Q: What does r2SCAN meta-GGA give for PrAu2Al2 (P4/nmm)?
A: The position of the reflectivity dip is 400 nm and the reflectivity at the dip wavelength is 40 %.

Q: What does r2SCAN meta-GGA give for CoPdIn2 (P4/mmm)?
A: The position of the reflectivity dip is 690 nm and the reflectivity at the dip wavelength is 41 %.

Task: estimate the r²SCAN+rVV10 result for BaNi4Bi12 (Im-3).
Answer: position of the reflectivity dip 520 nm and reflectivity at the dip wavelength 59 %

Task: estimate the r2SCAN meta-GGA result for antiperovskite Y3TlC.
Answer: position of the reflectivity dip 520 nm and reflectivity at the dip wavelength 41 %

Q: What does r2SCAN meta-GGA give for Ca2Au7Al12 (P-3)?
A: The position of the reflectivity dip is 520 nm and the reflectivity at the dip wavelength is 55 %.

Task: estimate the r2SCAN meta-GGA result for V2IrB2 (Pnnm).
Answer: position of the reflectivity dip 400 nm and reflectivity at the dip wavelength 50 %

Q: What does r2SCAN meta-GGA give for La3Mg3IrPd2 (P-62m)?
A: The position of the reflectivity dip is 510 nm and the reflectivity at the dip wavelength is 40 %.

Task: estimate the r2SCAN meta-GGA result for LaAgGa6 (P4/mmm).
Answer: position of the reflectivity dip 600 nm and reflectivity at the dip wavelength 57 %

Task: estimate the r2SCAN meta-GGA result for La4Ir3 (C2/m).
Answer: position of the reflectivity dip 650 nm and reflectivity at the dip wavelength 43 %

Task: estimate the r2SCAN meta-GGA result for SrRhAl4Si2 (P4/mmm).
Answer: position of the reflectivity dip 430 nm and reflectivity at the dip wavelength 49 %

Task: estimate the r2SCAN meta-GGA result for YScCuIn (F-43m).
Answer: position of the reflectivity dip 520 nm and reflectivity at the dip wavelength 39 %

Q: What does r2SCAN meta-GGA give for Ca12Cu6Ga (Im-3)?
A: The position of the reflectivity dip is 660 nm and the reflectivity at the dip wavelength is 60 %.